Calculated properties

Compound  Symmetry  Functional  Volume [Å³ per atom]
Pt3InC  Pm-3m  PBEsol  14.8
rhombohedral CdHg6Te7  R3m, no. 160  BEEF-vdW  38.2